DFT results

When Cu(111): OC(O)C(O)O* → 2 CO2* is calculated with harmonic transition-state theory on RPBE//rev-vdW-DF2, the log10 of the forward rate constant in s⁻¹ (200 °C) is 10.6, the log10 of the forward rate constant in s⁻¹ (300 °C) is 11.3, the log10 of the forward rate constant in s⁻¹ (400 °C) is 11.9 and the log10 of the backward rate constant in s⁻¹ (300 °C, per site at unit coverages) is -10.2.
We ran harmonic transition-state theory on rev-vdW-DF2 on the elementary step CH3NCCH* + O* → CH2NCCH* + OH* on Ru(10-11) (remark: this method missed its lab check on barriers) and found that its log10 of the forward rate constant in s⁻¹ (200 °C, per site at unit coverages) is -3.4, its log10 of the forward rate constant in s⁻¹ (300 °C, per site at unit coverages) is -0.7, its log10 of the forward rate constant in s⁻¹ (400 °C, per site at unit coverages) is 1.3 and its log10 of the backward rate constant in s⁻¹ (300 °C, per site at unit coverages) is 4.7.
We ran harmonic transition-state theory on RPBE//rev-vdW-DF2 on the dissociation step CH3C(ad) → CH3(ad) + C(ad) on a C54-TiSi2(131) slab terminated by Si and Ti atoms (lattice constants a < b < c) (remark: the surface itself rearranges) and found that its log10 of the forward rate constant in s⁻¹ (200 °C) is -1.9, its log10 of the forward rate constant in s⁻¹ (300 °C) is 0.8, its log10 of the forward rate constant in s⁻¹ (400 °C) is 2.8 and its log10 of the backward rate constant in s⁻¹ (300 °C, per site at unit coverages) is 5.8.
We ran harmonic transition-state theory on r²SCAN+rVV10//rev-vdW-DF2 on the reaction RhCp(CO)2* + H* → Rh(CO)2* + CpH* on Rh(111) precovered with 5.1 H per nm² (simulation cell of 1.57 nm² in the surface plane) (remark: the same calculation in rev-vdW-DF2 missed its lab check on clean surfaces' barriers; only an estimate, as no saddle converged; the slab's lower magnetic state isn't used; may be too fast, as any rise to the separated fragments isn't counted) and found that its log10 of the forward rate constant in s⁻¹ (200 °C, per site at unit coverages) is -4.9, its log10 of the forward rate constant in s⁻¹ (300 °C, per site at unit coverages) is -1.8 and its log10 of the forward rate constant in s⁻¹ (400 °C, per site at unit coverages) is 0.4.